Simulation summary

r²SCAN on HSE06 geometries gives Ga on Al's site next to Y on Al's site in wurtzite AlN (P63mc) (charge +1, spin 1/2, about C1 symmetry, nucleus: N with 4 Al at 1.85 to 1.91 Å, 2.79 Å from the atom with the most spin) a CQ(¹⁴N) of 0.22 MHz and a N↑ − N↓ in the atom's Voronoi cell of 0.071 electrons.
HSE06 ΔSCF on r²SCAN geometries gives a Ga atom (neighbours O at 1.81, 1.88, 1.90 and 2.25 Å; H at 1.66 Å; nearest metal Zn at 2.75 Å; 1.66 Å from the defect) at an O vacancy holding one H (charge -1; as H on metal; the missing O was bonded to 2 Ga and 1 Zn; nearest metals Zn at 1.7 Å, Ga at 1.9 Å, Zn at 2.5 Å, Zn at 3.0 Å and Ga at 3.1 Å) in amorphous gallium-zinc oxide (1:1 Ga:Zn) (remark: not checked against measurements; a learned potential made the glass; metals trap two of the electrons; includes a lasting rearrangement of the glass; without the cell's charged background, about 0.2 eV higher per unit of positive charge) a Ga 2p core-level shift (CLS) from the mean Ga binding energy in the pristine film of -0.13 eV.
r²SCAN+rVV10 predicts that α-cristobalite SiO2(101), reconstructed and bearing NH2, with 2.5 NH2 nm⁻² replaced by F (1.63 nm^2 surface supercell) (remark: the surface is metastable, as it has a lower form) has a mean QTAIM (Bader) atomic charge of added F bonded to 1 Si of -0.87 e and a mean F-Si bond length for added F bonded to 1 Si of 1.580 Å.
DFT (PBEsol) predicts that S on Si's site in diamond cubic Si (Fd-3m) (neutral) (remark: rough, as its electronic state depends on the k-points; the force constants are rough; sensitive to a small gap between the defect's levels) has a S–Si stretching force constant for the 4 nearest Si neighbors of 1.1 eV/Å².
r²SCAN on r²SCAN+rVV10 geometries gives one Cl2 molecule in BPSG dielectric containing three boron and two phosphorus atoms per 14 silicon atoms (represented by Si28B6P4O75) (at one cell's bottleneck, in a ring of 8 Si, 1 B, 2 P and 11 O atoms, centred 1.82 Å from the nearest atom of the undisturbed glass, closest contact Cl to O 2.68 Å) (remark: not checked against measurements; the glass is a bond-switching model) an activation energy for permeation, from the gas phase to the top of the easiest path through the glass of 1.52 eV and an energy barrier for diffusion along the easiest path through the glass (highest point minus lowest-energy site) of 1.60 eV.
rev-vdW-DF2 predicts that the reaction Ir(MeCp)(cod)* → Ir(cyclo[CCH2CH2CHCHCH2CH2CH])(MeCp)* + H* on Ir(211) precovered with 7.7 NH per nm² (1.82 nm² cell, cod: 1,5-cyclooctadiene) (remark: this method missed its lab check on clean surfaces' barriers; DFT didn't follow the whole path; it binds differently on the clean surface) has a change in transition-state energy from the clean surface, with both energies relative to the gas of 3.91 eV.
LAK on r²SCAN geometries predicts that InSb (F-43m) with Te on 1.56% of the Sb sites (2.3×10²⁰ cm⁻³) (periodic array of neutral dopants, at the undoped r2SCAN+rVV10 lattice, no spin-orbit coupling) (remark: the same calculation in HSE06 missed its lab check) has a computed Eg(charged) − Eg(neutral) for the undoped host with as many extra electrons in jellium of -0.003 eV.
PBEsol ΔSCF on r²SCAN+rVV10 geometries gives an F atom (bonded to C, and to Hf of the surface) of intact adsorbed CH3F on hydroxylated monoclinic HfO2(-111) surface (2.3 terminal OH/nm², 2.3 bridging OH/nm²) (surface concentration Γ = 0.76 nm⁻²) (remark: not checked against measurements) an EB(F 1s) − EB(F 1s, F bonded to C in CH3F gas) of -0.45 eV.
HSE06-D3//r²SCAN+rVV10 predicts that WCl5 on the bare (111) surface of bixbyite Y2O3 (molecular adsorbate, areal density 0.52 nm⁻²) (remark: not checked against measurements) has a ΔE_ads (negative means binding) of -4.69 eV.
LAK on r²SCAN geometries gives Zr-doped anatase TiO2 (I41/amd) with 3.12% of the Ti sites substituted (9.1×10²⁰ cm⁻³) (without spin-orbit coupling, periodic arrangement of neutral dopant atoms, undoped bulk r2SCAN cell dimensions) (remark: not checked against measurements) a change in VBM energy due to doping, with the host atom cores as reference of -0.012 eV, a band-unfolding weight of the VBM state of 99 %, a fraction of the valence band edge state on zirconium of 0.1 %, a doping-induced conduction band edge shift (aligned at the host cores) of 0.019 eV, a spectral weight PKm(k) of the conduction band edge state of 97 % and a proportion of the CBM wavefunction residing on Zr of 0.6 %.
transition-state theory on PBEsol predicts that the In monomer at an A step (square microfacet) on Rh(111) (remark: the same calculation in r2SCAN+rVV10 missed its lab check on barriers) has a rate constant k(25 °C) per path for hops along the step's lower edge of 990000 s⁻¹, a rate constant k(100 °C) per path for hops along the step's lower edge of 1.9e+07 s⁻¹, a rate constant k(250 °C) per path for hops along the step's lower edge of 5.8e+08 s⁻¹ and a rate constant k(400 °C) per path for hops along the step's lower edge of 3.8e+09 s⁻¹.
BEEF-vdW on rev-vdW-DF2 geometries predicts that an ordered monolayer of the phosphonic acid C11H26NO3P (R-PO(OH)2 → RPO3H* + H*, R = 11-aminoundecyl, H* on a surface anion) on wurtzite ZnO, clean (10-10) surface (molecular coverage 3.98 nm⁻², 2 per periodic cell) (remark: this kind of calculation missed its lab check; such changes were mostly too negative; a proton has passed between the heads, so the equation gives their average form) has a coating-induced vacuum level shift without band bending of -0.71 eV.